Calculated properties

W5Mo4 (I4/mmm) by r²SCAN -> calculated density 15.22 g/cm3, ΔE vs. competing phases 12 meV per atom, cohesive energy of the solid 6.92 eV per atom, electronic density of states at the Fermi level N(E<sub>F</sub>) 0.42 per eV per atom
orthorhombic AlSr<sub>2</sub>Ge<sub>3</sub> (Pnma) by r²SCAN -> calculated density 4.53 g/cm3, ΔE vs. competing phases 6 meV per atom, cohesive energy of the solid 3.72 eV per atom, electronic density of states at the Fermi level N(E<sub>F</sub>) 0.21 per eV per atom
monoclinic AlB<sub>15</sub>Se<sub>16</sub> (Cm) by r2SCAN+D4 -> calculated density 4.48 g/cm3, ΔE vs. competing phases 69 meV per atom
monoclinic DyNaO<sub>2</sub> (C2/c) by r²SCAN -> calculated density 6.66 g/cm3, ΔE vs. competing phases -122 meV per atom
tetragonal YEu<sub>2</sub> (I4/mmm) by r2SCAN+rVV10 -> calculated density 5.79 g/cm3, ΔE vs. competing phases 53 meV per atom, cohesive energy of the solid 2.99 eV per atom, electronic density of states at the Fermi level N(E<sub>F</sub>) 1.14 per eV per atom
K4SrU3O12 (Im-3m) by r²SCAN -> calculated density 5.80 g/cm3, ΔE vs. competing phases -9 meV per atom, cohesive energy of the solid 5.82 eV per atom
hexagonal Zn<sub>6</sub>Ni<sub>6</sub>La<sub>6</sub>H (P-6), spin polarization neglected by r²SCAN -> calculated density 7.29 g/cm3, cohesive energy of the solid 3.65 eV per atom, electronic density of states at the Fermi level N(E<sub>F</sub>) 0.64 per eV per atom
trigonal Sn<sub>2</sub>Se<sub>3</sub> (P-3m1) by r2SCAN+rVV10 -> calculated density 6.03 g/cm3, ΔE vs. competing phases 24 meV per atom, cohesive energy of the solid 3.44 eV per atom, electronic density of states at the Fermi level N(E<sub>F</sub>) 0.32 per eV per atom
B1 NbC by r²SCAN -> calculated density 7.74 g/cm3, ΔE vs. competing phases 8 meV per atom, cohesive energy of the solid 7.65 eV per atom, electronic density of states at the Fermi level N(E<sub>F</sub>) 0.35 per eV per atom [measured: density = 7.8 g/cm³ (298 K), cohesive energy = 8.17 eV per atom (cubic, atomization energy from thermochemical data at 298 K)]
ZrNb5C6 (C2/m), no spin by r²SCAN -> calculated density 7.54 g/cm3, cohesive energy of the solid 7.66 eV per atom, electronic density of states at the Fermi level N(E<sub>F</sub>) 0.356 per eV per atom
delafossite InAgO<sub>2</sub> (R-3m) by r2SCAN+rVV10 -> calculated density 7.26 g/cm3, ΔE vs. competing phases -22 meV per atom, cohesive energy of the solid 4.15 eV per atom
Y3ZrO6 (P21/m) by r²SCAN -> calculated density 5.70 g/cm3, ΔE vs. competing phases 151 meV per atom, cohesive energy of the solid 7.13 eV per atom
cubic WMgSrBaO<sub>6</sub> (F-43m) by r²SCAN -> calculated density 6.82 g/cm3, ΔE vs. competing phases 11 meV per atom, cohesive energy of the solid 6.06 eV per atom
monoclinic BiLuSr<sub>2</sub>O<sub>6</sub> (P2<sub>1</sub>/c) by r²SCAN -> calculated density 7.50 g/cm3, ΔE vs. competing phases -55 meV per atom, cohesive energy of the solid 5.40 eV per atom
monoclinic In<sub>2</sub>Cu<sub>2</sub>SeS<sub>3</sub> (C2) by r²SCAN -> calculated density 5.02 g/cm3, ΔE vs. competing phases 3 meV per atom, cohesive energy of the solid 3.61 eV per atom
tetragonal ZnUGe<sub>2</sub> (P4/mmm) by r²SCAN -> calculated density 9.80 g/cm3, ΔE vs. competing phases -5 meV per atom, cohesive energy of the solid 4.00 eV per atom, electronic density of states at the Fermi level N(E<sub>F</sub>) 0.40 per eV per atom
orthorhombic MnZrSi<sub>2</sub> (Immm) by r²SCAN -> calculated density 5.67 g/cm3, ΔE vs. competing phases 8 meV per atom, cohesive energy of the solid 5.21 eV per atom, electronic density of states at the Fermi level N(E<sub>F</sub>) 0.36 per eV per atom
Zr2CN (R-3m) by r2SCAN+rVV10 -> calculated density 6.92 g/cm3, ΔE vs. competing phases 8 meV per atom, cohesive energy of the solid 7.70 eV per atom, electronic density of states at the Fermi level N(E<sub>F</sub>) 0.24 per eV per atom
monoclinic NbFeO<sub>4</sub> (C2/m) by r2SCAN+rVV10 -> calculated density 4.66 g/cm3, ΔE vs. competing phases 18 meV per atom, cohesive energy of the solid 6.25 eV per atom
chalcopyrite AlLiTe<sub>2</sub> by r2SCAN+rVV10 -> calculated density 4.05 g/cm3, cohesive energy of the solid 3.42 eV per atom
rhombohedral InSbTe<sub>3</sub> (R3m) by r2SCAN+rVV10 -> calculated density 6.37 g/cm3, ΔE vs. competing phases 18 meV per atom, cohesive energy of the solid 2.83 eV per atom
trigonal AlSrGeH (P3m1) by r2SCAN+rVV10 -> calculated density 4.07 g/cm3, ΔE vs. competing phases -63 meV per atom, cohesive energy of the solid 3.65 eV per atom
cubic NbCu<sub>7</sub>La<sub>8</sub>O<sub>24</sub> (Pm-3m) by r2SCAN+U -> calculated density 7.19 g/cm3, ΔE vs. competing phases 84 meV per atom, electronic density of states at the Fermi level N(E<sub>F</sub>) 0.05 per eV per atom
orthorhombic Ta<sub>2</sub>HfN<sub>4</sub> (Cmcm) by r²SCAN -> calculated density 12.76 g/cm3, ΔE vs. competing phases 59 meV per atom, cohesive energy of the solid 7.36 eV per atom, electronic density of states at the Fermi level N(E<sub>F</sub>) 0.36 per eV per atom